First-principles data

compound & symmetry & system & functional & remark & result \\
\hline
trigonal Sc$_2$NCl$_2$ & P$\bar{3}$m1 & - & r2SCAN meta-GGA & - & offset of the first spectral maximum above the first inflection 2.1 eV \\
monoclinic TmMoO$_4$Cl & C2/m & - & HSE06 hybrid DFT & 4f levels left out & computed minimum direct energy gap 4.11 eV \\
orthorhombic IrSbS & Pca2$_1$ & - & Boltzmann equation in r²SCAN & - & wave-like tunneling fraction of the lattice thermal conductivity at 300 K from the Boltzmann transport equation with r2SCAN 0.18 %; highest-to-lowest directional ratio of lattice thermal conductivity κ$_l$ at 300 K obtained by solving the BTE with r2SCAN force constants 1.16; minimum over directions of the lattice thermal conductivity κ$_l$ at 300 K from r2SCAN Boltzmann transport 19.39 W m⁻¹ K⁻¹; mean relative spectral width of the phonon modes at 300 K from Boltzmann transport theory at the r²SCAN level 0.24 %; r²SCAN-calculated mean κ$_{ph}$ at 300 K 21.14 W m⁻¹ K⁻¹ \\
tetragonal Ta$_8$Fe & I4/mmm & - & r2SCAN meta-GGA & - & bulk modulus B$_0$ 193 GPa \\
RbPrTe4 & P4/nbm & (001) surface & r²SCAN+rVV10 & may be polar & E$_{surf}$ 0.63 J/m2 \\
HIO3 & P212121 & - & HSE06+D3 & - & computed VBM–CBM gap 4.71 eV \\
monoclinic Cu$_2$In$_2$TeS$_3$ & C2 & - & r²SCAN+rVV10 & - & shear modulus 25 GPa; elastic modulus (E) 67 GPa \\
monoclinic Sc$_2$Ti$_3$Ge$_4$ & P2$_1$/c & - & r2SCAN meta-GGA & - & net magnetic moment μ 0.18 μ_B/atom \\
orthorhombic Sc$_3$GaS & Pnma & - & r2SCAN meta-GGA & - & volume 19.9 Å^3/atom \\
Cu2ZnGeTe2S2 & C2 & - & r²SCAN+rVV10 with independent particles and HSE06's gap, where absorption reaches 1 per μm & - & E(α = 1 μm⁻¹) 1.11 eV \\
cubic Na$_6$SrBr$_8$ & Fm$\bar{3}$m & - & an optimally tuned hybrid (PBE-based, with a spin-orbit correction) & - & computed E$_g$^dir − E$_g$ (optimally tuned hybrid) 0.00 eV \\
rhombohedral ordered InTe$_{0.5}$Se$_{0.5}$ & R3m & - & r2SCAN meta-GGA & - & r2SCAN high-frequency relative permittivity 7.50 \\